{"compound": "cubic Ta6RhPt", "space_group": "Pm-3", "method": "DFT-r2SCAN", "ε_2^inter(0.5 eV)": 93, "ε_2^inter(0.75 eV)": 66, "ε_2^inter(1 eV)": 48, "ε_2^inter(1.25 eV)": 43, "ε_2^inter(1.5 eV)": 42, "ε_2^inter(2 eV)": 37}
{"compound": "Pd3Hg", "space_group": "I4/mmm", "method": "DFT-r2SCAN", "ε_2^inter(0.5 eV)": 61, "ε_2^inter(0.75 eV)": 37, "ε_2^inter(1 eV)": 38, "ε_2^inter(1.25 eV)": 35, "ε_2^inter(1.5 eV)": 28, "ε_2^inter(2 eV)": 17}
{"compound": "tetragonal Ti3TaNi2", "space_group": "P4/mmm", "method": "DFT-r2SCAN", "ε_2^inter(3 eV)": 18, "ε_2^inter(5 eV)": 12}
{"compound": "rhombohedral Sr4Rh9Ga5", "space_group": "R-3m", "method": "DFT-r2SCAN", "ε_2^inter(0.5 eV)": 68, "ε_2^inter(0.75 eV)": 56, "ε_2^inter(1 eV)": 39, "ε_2^inter(1.25 eV)": 33, "ε_2^inter(1.5 eV)": 28, "ε_2^inter(2 eV)": 17}
{"compound": "MgRuSi2", "space_group": "Cmcm", "method": "DFT-r2SCAN", "ε_2^inter(3 eV)": 16, "ε_2^inter(5 eV)": 17}
{"compound": "hexagonal Nb2Ni3Ga", "space_group": "P63/mmc", "method": "DFT-r2SCAN", "ε_2^inter(3 eV)": 16, "ε_2^inter(5 eV)": 8.2}
{"compound": "Ca3In12Ga", "space_group": "P4/mmm", "method": "DFT-r2SCAN", "ε_2^inter(3 eV)": 6.1, "ε_2^inter(5 eV)": 3.4}
{"compound": "monoclinic Y4BiTe2Se", "space_group": "P2/m", "method": "r2SCAN+rVV10", "ε_2^inter(3 eV)": 6.1, "ε_2^inter(5 eV)": 8.6}
{"compound": "rhombohedral Y2Sc", "space_group": "R3m", "method": "DFT-r2SCAN", "ε_2^inter(3 eV)": 9.8, "ε_2^inter(5 eV)": 3.5}
{"compound": "orthorhombic La3Pd", "space_group": "Pnma", "method": "DFT-r2SCAN", "ε_2^inter(3 eV)": 9.0, "ε_2^inter(5 eV)": 5.3}
{"compound": "Hf4ZnGa3", "space_group": "Pmm2", "method": "DFT-r2SCAN", "ε_2^inter(0.5 eV)": 36, "ε_2^inter(0.75 eV)": 30, "ε_2^inter(1 eV)": 26, "ε_2^inter(1.25 eV)": 21, "ε_2^inter(1.5 eV)": 18, "ε_2^inter(2 eV)": 12}
{"compound": "tetragonal Hf6MoPt", "space_group": "I4/mmm", "method": "DFT-r2SCAN", "ε_2^inter(3 eV)": 17, "ε_2^inter(5 eV)": 11}